Computed values

## Cs2MnCl5 (space group P4/mmm, no. 123)
r2SCAN+U+rVV10 fit to orders, Monte Carlo results
Néel temperature by the fit to orders: 57 K

## BaLaFeO4 (space group I4mm, no. 107)
r2SCAN linear response, mean field results
mean-field Néel temperature by linear response: 772 K